Li1 Na4 O5 Sb1 (#8); DFT-HSE06; energy of mixing ΔE_mix (reference states: Li5SbO5 and Na5SbO5, both in space group C2/m): 34.41 meV atom⁻¹